Simulation summary

Q: What does ωB97X-D3(BJ) give for the product complex (PC) for the ligand exchange WH(CH3)5(g) + AlH3(g) → WH2(CH3)4(g) + AlH2(CH3)(g) (total electron spin 0)?
A: The r(W–C) of the scissile bond is 4.10 angstrom, the tungsten-carbon bond order from Mayer analysis for the bond that the reaction breaks is 0.00, the r(Al–H) of the scissile bond is 2.09 angstrom, the aluminum-hydrogen bond order from Mayer analysis for the bond that the reaction breaks is 0.13, the W–H separation for the bond created by the reaction is 1.71 angstrom and the W-H Mayer bond order (bond formed by the reaction) is 0.77.

Q: What does r2SCAN give for Mg- and W-codoped o-Hf0.5Zr0.5O2 (Pca2₁), Mg at 6.25% and W at 6.25% of the cation sublattice (at zero stress, single quasirandom Hf14Zr14Mg2W2O64 supercell without domain walls, tensor axes: 1 long axis, 3 along P (P = 0 in fluorite)) (remark: not checked against measurements)?
A: The C11 is 307 GPa, the C22 is 375 GPa, the C33 is 373 GPa, the C23 is 119 GPa, the C13 is 82 GPa and the C12 is 116 GPa.

Task: estimate the HSE06 on r2SCAN geometries result for an In atom (bonded to 5 O; 3.28 Å from the defect) at an O vacancy (charge 0; the missing O was bonded to 2 In, 1 Ga and 1 Zn; nearest metals In at 1.7 Å, In at 1.9 Å, Zn at 2.6 Å, Ga at 3.2 Å and Ga at 3.3 Å) in In-Ga-Zn oxide (amorphous, 5:1:3 metal atomic ratio) (remark: such values missed their lab check, which had only other elements; a learned potential made the glass).
Answer: quadrupole coupling constant C_Q of ¹¹⁵In 214 MHz

Q: What does HSE06 give for the F-decorated V_N near the interface between Si3N4 and the polar Al0.25Ga0.75N surfaces (1.2 Å inside a-Si3N4, from interface 1, the metal face (0001) of Al0.25Ga0.75N against Si3N4) (remark: one site in one model)?
A: The spin-only total magnetic moment of the supercell, charge state 0 is 0.00 μB, the closest-neighbor bond length of the F atom, to Si, charge state 0 is 1.667 angstrom and the Q(F) from IAO analysis, charge state 0 is -0.50 e.

Q: What does PBEsol on r2SCAN geometries give for Li interstitial in a-MoN (initially placed in the largest voids and relaxed, averaged over sites) (remark: the same calculation in r2SCAN missed its lab check; a learned potential made the glass; the glass settled further at some sites; single hops understate the barrier to diffusion)?
A: The migration barrier of the lowest-energy single hop, relative to its starting site is 1.02 eV and the solution energy at the saddle point of the lowest-barrier hop, relative to bulk Li is 0.01 eV.

Q: What does harmonic transition-state theory on rev-vdW-DF2 give for the reaction AlH(CH3)2Cl* → Al(CH3)2Cl* + H* on Al/Cu-terminated η2-CuAl(001) (axes b < c < a) (remark: this method missed its lab check on barriers)?
A: The base-10 logarithm of the forward reaction rate constant in s⁻¹ at 200 °C is 6.2, the base-10 logarithm of the forward reaction rate constant in s⁻¹ at 300 °C is 7.2, the base-10 logarithm of the forward reaction rate constant in s⁻¹ at 400 °C is 7.9 and the log10 of the reverse rate coefficient in s⁻¹ per surface site at 300 °C, for unit coverages of the reacting species is 8.1.

Task: estimate the HSE06-D3(BJ)//r2SCAN+rVV10 result for the reaction O-Si(OEt)3* + H2O → O-Si(OH)(OEt)2* + EtOH (co-reactant's ligand exchange; following O-H* + Si(OEt)4 → O-Si(OEt)3* + EtOH; the grafted Si is bonded to one O of the surface) on hydroxylated α-Al2O3(0001) slab carrying 15.3 bridging OH groups per square nanometre (calculated in a cell of 1.37 square nanometers) (remark: r2SCAN+rVV10 missed its lab check on barriers).
Answer: reaction barrier with respect to the adsorbed initial state 1.60 eV, relative energy of the TS (separated reactants = 0) 1.01 eV and activation barrier for the reverse reaction, starting from the adsorbed products 1.47 eV

Task: estimate the PBEsol result for a single Pd adatom at a B step (with a triangular microfacet) of Rh(111) (remark: the same calculation in r2SCAN+rVV10 missed its lab check on barriers).
Answer: activation energy for adatom hopping on the upper terrace 0.148 eV, step-edge diffusion barrier (hopping along the step's foot) 0.625 eV, barrier for adatom descent by rolling over the step edge, from the upper-edge site 0.616 eV, Schwoebel barrier for hopping over the step edge (descent saddle less terrace saddle) 0.492 eV, exchange barrier for interlayer transport down the step, measured from the upper-edge site 0.657 eV and saddle-point energy for step descent by exchange relative to the terrace-diffusion saddle point 0.532 eV

Task: estimate the r2SCAN + T-matrix result for silicon substituting for nitrogen (Si_N) in c-BN (charge state +2, 3 unpaired electrons) (remark: not checked against measurements; the defect's scattering is probably a little low; a charged defect's resonance can depend on the cell's size; leaves out scattering by the defect's spin or reorientation).
Answer: lowest frequency of resonant phonon scattering, identified from phase shifts, sharp or broad 9.8 THz

Task: estimate the PW6B95-D3(BJ)//ωB97X-D3(BJ) result for the gas-phase protolysis Ti(CH3)(NH2)Cp2 + NH3 → Ti(NH2)2Cp2 + CH4 (remark: the same calculation in ωB97M-V missed its lab check on activation energies).
Answer: H(TS) − H(separated reactants) at 298 K on the singlet (S = 0) surface 139.4 kJ/mol

Task: estimate the rev-vdW-DF2 result for H transfer to the surface (SiH3CH3* → SiH2CH3* + H*) on the Si-terminated Mo3Si(110) slab with a preadsorbed Cl layer of 8.9 atoms nm⁻² (1.35 nm² of surface per periodic cell) (remark: not checked against measurements; the layer rearranges into a higher form than its reference, and a lower one may exist).
Answer: ΔrE for separately adsorbed species 0.47 eV

Task: estimate the r2SCAN on HSE06 geometries result for the lithium–silicon complex (Li_Ga–Si_Ga) in GaN (charge 0, spin 1/2, about Cs symmetry, nucleus: Ga with 4 N at 1.93 to 1.95 Å, 1.94 Å from the atom with the most spin) (remark: the isotropic part lacks core polarization; in a test radical the isotropic part was over 25% off the all-electron value).
Answer: A_iso(⁶⁹Ga) -95.0 MHz and b(⁶⁹Ga) (axial hf term, A∥ = a + 2b) -0.77 MHz

Task: estimate the HSE06 ΔSCF on r2SCAN geometries result for tantalum substituting for titanium (Ta_Ti) in tetragonal SrTiO3 (No. 140) (charge +1, atom: O with 1 Ta at 1.97 Å, 1 Ti at 2.00 Å and 4 Sr at 2.67 to 2.94 Å, 2.0 Å from the defect) (remark: such values missed their lab check).
Answer: O 1s BE shift referenced to the same crystallographic site in the pristine host 0.40 eV and O 1s binding energy minus its site-averaged value in the defect-free lattice 0.40 eV

Task: estimate the harmonic transition-state theory on optB88-vdW//rev-vdW-DF2 result for the reaction Zr(CH3CH(CH2)CH3)CpCl2* → ZrCpCl2* + CH3CH(CH2)CH3* on Al-terminated D023-ZrAl3(110) (remark: the same calculation in rev-vdW-DF2 missed its lab check on barriers; the barrier may be too low, as DFT didn't follow the whole path).
Answer: base-10 logarithm of the forward reaction rate constant in s⁻¹ at 200 °C 11.9, base-10 logarithm of the forward reaction rate constant in s⁻¹ at 300 °C 12.0, base-10 logarithm of the forward reaction rate constant in s⁻¹ at 400 °C 12.1 and log10 of the reverse rate coefficient in s⁻¹ per surface site at 300 °C, for unit coverages of the reacting species 3.9

Task: estimate the HSE06 on r2SCAN+rVV10 geometries result for a two-layer SnSSe on PtSe2 heterostructure in the AbC BaC stacking, with Se-Sn-S sequence from the bottom in the top layer (stacking sequence read from the bottom up, capital letters denote anions, lattice-matched by strain) (remark: not checked against measurements).
Answer: calculated bandgap energy 1.26 eV

Q: What does r2SCAN on HSE06 geometries give for the fluorine–magnesium complex (F_O–Mg_Hf) in polar orthorhombic HfO2 (No. 29) (charge 0, spin 1/2, on the O site with 3 Hf at a mean 2.10 Å, about C1 symmetry, nucleus: O with 3 Hf at 2.02 to 2.21 Å, 2.6 Å from the atom with the most spin) (remark: this charge is never the stable one; the electron may be partly the host's own; in a test radical the isotropic part was over 25% off the all-electron value)?
A: The isotropic part of the ¹⁷O hyperfine tensor is -16.5 MHz and the ¹⁷O anisotropic HFCC A_aniso (A∥ = A_iso + 2A_aniso) is -14.3 MHz.

Q: What does RPBE ΔSCF on r2SCAN+rVV10 geometries give for a surface Ni atom (bonded to 4 Si, and to 2 C of the adsorbate; 0.1 Å above the adsorbate-free surface's top heavy atom) beside intact adsorbed Ru(EtCp)2 on clean NiSi(010) (Pnma setting, b the shortest axis) (at a coverage of 0.44/nm²) (remark: its lab check passed, but had no case like this; the thin slab distorts; the surface is metastable, as it has a lower form; partly dissociated, with a bond stretched by over 18%)?
A: The ΔEB(Ni 2p3/2) relative to the substrate line is -0.73 eV.

Q: What does LC-ωPBE-D3(BJ)/SMD//B3LYP-D4 give for NH4⁺-assisted cleavage by F⁻ of the Si–O bond in a Si(OSiH3)3-OSiH3 cluster representing SiO2 in water (associative reaction path, 1 M etchant as a preformed complex, 3 added explicit waters) (remark: this method missed its lab check)?
A: The Gibbs free energy barrier at 25 °C (largest rise from the reactants or any preceding minimum) is 83.0 kJ/mol and the common logarithm of the transition-state theory (TST) rate per bond per second with 1 molar pre-associated etchant at 25 °C is -1.8.

Q: What does r2SCAN+rVV10 give for Sr5Ti4O13:La,Al (RP structure, 2 La_Sr and 2 Al_Ti per 2 f.u.) (lowest-energy arrangement found, stress-free, in P-1, axes from the undistorted RP structure with a ≤ b) (remark: this method missed its lab check; its symmetry isn't settled)?
A: The soft-mode frequency along the a axis is 145 cm^-1, the frequency of the soft mode polarized along b is 145 cm^-1, the soft TO mode frequency for E ∥ c is 177 cm^-1, the soft-mode fraction of the ionic dielectric constant along a is 0.21, the relative contribution of the soft mode to the lattice dielectric constant along b is 0.38 and the fractional soft-mode contribution to ε_ion along c is 0.14.

Task: estimate the r2SCAN+rVV10 result for the F2/GaAs(110) adsorption system with a bare substrate (coverage 0.74 per nm², reacted: split into F (on As) and F (on Ga), 1 F-F bond opened).
Answer: net atomic (Bader) charge on the original adsorbate atoms -1.43 e and adsorbate-induced shift of the vacuum level 0.43 eV

Q: What does harmonic transition-state theory on optB88-vdW//rev-vdW-DF2 give for CH3C(CH)O* → CH3CCH* + O* on the Al-terminated NiAl(100) surface (remark: the same calculation in rev-vdW-DF2 missed its lab check on barriers; the surface itself rearranges)?
A: The base-10 logarithm of the forward reaction rate constant in s⁻¹ at 200 °C is 8.1, the base-10 logarithm of the forward reaction rate constant in s⁻¹ at 300 °C is 8.8, the base-10 logarithm of the forward reaction rate constant in s⁻¹ at 400 °C is 9.3 and the log10 of the reverse rate coefficient in s⁻¹ per surface site at 300 °C, for unit coverages of the reacting species is 0.4.

Q: What does r2SCAN ΔSCF on r2SCAN+rVV10 geometries give for a C atom (in a molecule with no bond to the surface; bonded to 3 H and C; one of 2 alike) of intact adsorbed iPrOH on Si3N4 (amorphous, 4.3 NH2 + 4.3 NH per nm²) (at a coverage of 0.86/nm²) (remark: not checked against measurements; one small patch, and a learned potential made the glass; the surface is metastable, as it has a lower form)?
A: The C 1s core-level shift (CLS) relative to C bonded to 3 H and C in gas-phase iPrOH, averaged over 2 such atoms is -1.47 eV, the initial-state part of the C 1s shift (relative to C bonded to 3 H and C in gaseous iPrOH, a mean over 2 such atoms) is -0.32 eV and the final-state (screening) part of the C 1s shift (relative to C bonded to 3 H and C in gaseous iPrOH, a mean over 2 such atoms) is -1.15 eV.

Task: estimate the HSE06 result for Sn on Si's site next to interstitial F in diamond cubic Si (Fd-3m) (net spin 0 μB at charge +1 and 1 μB at charge 0, in a metastable form at charge +1) (remark: it has rearranged away from the named sites; one charge is never the lowest (negative U); the pair isn't bound at some charges; such values missed their lab check).
Answer: structural relaxation energy of the q = +1 state from the atomic positions of the q = 0 state 0.14 eV, HR factor, q = +1, starting at the q = 0 geometry 12, effective mode energy in charge state +1, one-dimensional +1/0 configuration coordinate 12 meV, effective mode energy in charge state 0, one-dimensional +1/0 configuration coordinate 10 meV and PL band width W(0 K) for hole capture by the 0 state 0.09 eV

Q: What does TASK on r2SCAN geometries give for antimony-doped GeO2 in the rutile (P42/mnm) structure (Sb on 6.25% of Ge sites, 2.2×10²¹ Sb atoms per cm³) (periodically doped with neutral impurities, r2SCAN cell parameters from before doping, excluding SOC) (remark: not checked against measurements)?
A: The EF − EC (rigid-band approximation, undoped host at the same electron concentration) is 1.492 eV and the electronic density of states at EF from the undoped band structure, rigidly filled with the same number of conduction electrons is 3e+21 per eV per cm³.